Simulation summary

[LDA+SOC] rhombohedral CrZnF6 in #148: highest spin moment of any atom = 1.866 μ_B, maximum absolute site-resolved orbital moment m_orb = 0.110 μ_B
[mBJ] trigonal RuSrTeO6 in #149, ε = -2.4% along [0001], all other strain components zero: highest spin moment of any atom = 1.547 μ_B
[DFT-HSE06] rhombohedral Mn4HgS2Te3 in #160, using the HgZn4S2Te3 cell parameters: highest spin moment of any atom = 4.557 μ_B
[DFT (LDA)] trigonal Fe2CaBa3O9 in #164: highest spin moment of any atom = 2.117 μ_B